Crystal  Space group  Method  Formation energy [eV/atom]
Ba₄W₃TeO₁₆  #81  DFT (r2SCAN)  -2.63
gallium aluminum nitride GaAl₈N₉  #156  DFT (r2SCAN)  -1.52